Computed values

In₄GeTe₄ [I4̄3m, cubic] was studied in r2SCAN+rVV10, where its bulk modulus equals 26 GPa.
a (121)-oriented Y₄SiTe₃ surface [P2/c, monoclinic] was studied in r²SCAN (remark: on (121), with the saddle 0.05 eV below the gas), where its barrier to splitting gaseous NH3 in r2SCAN equals 0.00 eV.
Within r²SCAN, NaLi2VSi4O12 [P-1] is found to have a magnetic moment of 0.00 μB per atom.
The (001) surface of CaGaTaO5 [C2/c] (against: SiC) was studied in r²SCAN (remark: about 0.8 eV more on a face of like energy), where its semilocal ionisation energy equals 6.95 eV and its semilocal electron affinity equals 2.70 eV.